First-principles data

C2N2S [Cmce], (001) surface by r2SCAN+rVV10 → surface energy γ 0.06 J/m2
cubic MnFe3Co4 [No. 229], (110) facet by DFT (r2SCAN) → surface energy γ 2.74 J/m2
triclinic Y17InIr6O36 [No. 1], (011) facet by DFT (r2SCAN) (remark: may be polar) → surface energy γ 1.57 J/m2
La3Pd2Cu3 [Cmcm], (001) surface by DFT (r2SCAN) → surface energy γ 0.96 J/m2
Mo2AlC MAX phase, (10-10) facet by DFT (r2SCAN) → surface energy γ 1.93 J/m2
AgSb2S3Cl [P21/m], (10-1) surface by DFT (r2SCAN) → surface energy γ 0.26 J/m2
trigonal Sc3Sb2S [No. 164], (10-13) facet by DFT (r2SCAN) → surface energy γ 0.67 J/m2
Lu4AlN3 [P63/mmc], (0001) surface by r2SCAN+rVV10 → surface energy γ 1.85 J/m2